When Rh₅CoZr₂Ti₄ (No. 139) is calculated with PBEsol, the density of electronic states g(E) within roughly 0.4 eV on either side of the Fermi level is 0.881 states/eV per atom, the spin polarization near the Fermi level is 4.99 %, the maximum spin magnetic moment on a single atom is 0.584 μ_B and the mixing energy relative to Ti₂ZrCo₃ and Ti₂ZrRh₃ in the P4/mmm structure is 1.737 meV per atom.
When LuLiSeS (No. 1) is calculated with HSE06, the θD from the mean sound velocity is 271.9 K.
We ran SevenNet-l3i5 (machine-learned potential) on Ga₂WHf₂ (No. 127) and found that its GH is 48.37 GPa, its Young's modulus (Voigt–Reuss–Hill average) is 132.1 GPa, its elastic tensor component C11 is 235.9 GPa, its elastic tensor component C12 is 138.3 GPa, its elastic tensor component C13 is 139.3 GPa and its elastic tensor component C33 is 182.6 GPa.
We ran r2SCAN on the (112̄0) face of AuCaAs (No. 186) (d_slab = 6.6 Å) (remark: doubtful) and found that its γ_surf is 0.71 J m-2.